According to DFT-PBEsol, monoclinic Ca2Bi2TeSe3Br2 (Cm) has an average electron effective mass of 0.25 m₀.
At the DFT-HSE06 level, a thin (100)-oriented layer of cobalt digermanide (~7 Å thick, outermost Co replaced by Ir) shows a workfunction of 4.86 eV.
According to GAM, tetragonal IrIn2(101) (I4/mcm) (12.8 Å slab) has a workfunction of 4.21 eV.
At the DFT-r2SCAN level, hexagonal UCuGe(11-20) (P-6m2) (4.1 Å slab) shows a calculated bandgap of 0.00 eV.
At the DFT-PBEsol level, orthorhombic SmRhO3(100) (Pnma) (8.6 Å slab) shows an average nearest-neighbor distance ⟨dNN⟩ of 2.044 Å, a vertical distance between the film's topmost and bottommost nuclei of 7.676 Å and a closest atom–atom distance of 1.935 Å.
According to DFT-r2SCAN, monoclinic GdBiSO2 (Cm) has a highest spin magnetic moment among all atomic sites of 6.750 Bohr magnetons.
At the DFT (LDA) level, a thin (100)-oriented layer of TiFePt2 (~8 Å thick ({110} of the parent tetragonal lattice), outermost Fe replaced by Mn) (remark: doubtful) shows a workfunction of 4.40 eV.
According to r2SCANh, a tin dopant on a germanium site (site 5 of 8) in monoclinic Ge8S3Se4Te (Pm) (1/16 substitution) has a calculated largest eigenvalue gap in the neighborhood of the Fermi level of 1.486 eV and a calculated ε(lowest unoccupied) − ε(highest occupied) of 1.486 eV.